## KVP2O7 (P21/c)
r²SCAN+U results
effective density of states in the valence band at 300 K: 1.1e+21 per cm³
energy separation to the next valence band of the same spin: 0.00 eV
energy separation between the spin-up and spin-down valence-band maxima: 1.74 eV